Crystal & Space group & Theory & Result & measured \\
\hline
LiPd(IO$_{3}$)$_{4}$ & P$\bar{1}$ & r2SCAN+rVV10 & shortest I–O bond length 1.80 Å; shortest Pd–O bond length 2.01 Å; shortest Li–O bond length 2.04 Å & - \\
BaZnGa & C2/m & r²SCAN & ⟨ε$_{2}$^inter⟩ (800–2500 nm) 25 & - \\
Rb$_{2}$AcPuO$_{6}$ & Fm$\bar{3}$m & r2SCAN+U & hull distance 1 meV per atom; crystal density 6.84 g/cm³ & - \\
CaLaMg$_{2}$Ni & P4/mmm & r²SCAN & imaginary part of the interband dielectric function at 3 eV 9.7; imaginary part of the interband dielectric function at 5 eV 4.9 & - \\
TaNb$_{3}$Se$_{8}$ & Pm & r2SCAN+rVV10 shifted to the HSE06 gap & static refractive index n(0) 4.35; high-frequency relative permittivity 19.0; optical constant n at 589 nm 3.08; zero-frequency electronic birefringence Δn(0) 1.277; 589 nm birefringence 0.588; lowest photon energy with direct absorption coefficient α$_{dir}$ ≥ 1 μm⁻¹ 0.70 eV & - \\
La8PtSe4S3 & R-3m & r2SCAN+rVV10 & real relative permittivity (n² − k²) at 633 nm -1.9; dielectric loss factor ε″ at 633 nm wavelength 3.9 & - \\
AgZn$_{2}$ & Cm & r²SCAN & width of the energy range where the principal components of Re ε differ in sign 0.00 eV; ⟨ε$_{2}$^inter⟩ (800–2500 nm) 26 & - \\
K$_{3}$Na$_{2}$HgF$_{9}$ & P$\bar{3}$m1 & r²SCAN & absolute value of the spin moment μ$_{S}$ at the Hg site (SOC included) 0.54 Bohr magnetons; total spin mag. moment incl. SO coupling 1.96 μB per formula unit & - \\
YFeNi4 & P-6m2 & r²SCAN & magnetic moment on the yttrium atom -0.11 Bohr magnetons; magnetic moment on the iron atom 2.96 Bohr magnetons & - \\
Ti4C2BiAs & P-6m2 & r²SCAN & worst-axis ρ$_{0λ}$ 52.6 ×10⁻¹⁶ Ω m² & - \\
CuSeS & Pmn2$_{1}$ & HSE & computed electronic band gap 0.00 eV & CuSeS (phase not stated): band gap 0 eV (a metal, no gap) \\
NiRh6Zn & C2/m & r²SCAN & shortest Ni–Rh bond length 2.63 Å; smallest rhodium–rhodium separation d$_{min}$ 2.63 Å; shortest Rh–Zn bond length 2.66 Å & - \\